| compound | system | theory | d_min(Rh–Te) [Å] |
|---|---|---|---|
| lone rhodium adatom on suspended monolayer 1H-MoTe2 with one oxygen dopant replacing an Te atom of the upper face | in the ground-state configuration | r²SCAN+rVV10 | 2.53 |